Ni$_7$Si (Fm-3m, cubic) was studied in r2SCAN (remark: doubtful: it includes the strain energy of another functional's geometry), where its formation energy equals -0.20 eV per atom.
KU2Te6 (Immm) was studied in r2SCAN, where its formation energy equals -1.01 eV per atom.
CoLiCs$_2$C$_6$N$_6$ (Fm-3m, cubic) was studied in HSE06, where its formation energy equals -0.22 eV per atom.
Al$_4$LaY (F-43m, cubic) was studied in SevenNet-0 (machine-learned potential), where its formation energy equals -0.52 eV per atom.
Within HSE06, LaIr2Zn2 (I4/mmm) is found to have a formation energy of -0.51 eV per atom.
ordered Hf$_{0.5}$Zr$_{0.5}$Co$_2$ (F-43m, cubic) was studied in PBEsol, where its formation energy equals -0.38 eV per atom.
Within PBEsol, AlIn$_2$YN$_4$ (I4/mmm, tetragonal) is found to have a formation energy of -0.61 eV per atom.
Within mBEEF, ZnPt (Pmmn, orthorhombic) is found to have a formation energy of -0.44 eV per atom.
C9H7Bi3 (P-1) was studied in HSE06+D3(BJ) (remark: doubtful: it includes the strain energy of another functional's geometry), where its formation energy equals 0.50 eV per atom.
HfU$_2$ (P6/mmm, hexagonal) was studied in r2SCAN, where its formation energy equals 0.07 eV per atom.
PdCo$_2$Fe$_4$Mn (P4$_2$/mmc, tetragonal) was studied in HSE06 (remark: doubtful: it includes the strain energy of another functional's geometry), where its formation energy equals -0.17 eV per atom.
Within r2SCAN, Ag$_2$BaGeSe$_4$ (I-42m, tetragonal) is found to have a formation energy of -0.85 eV per atom.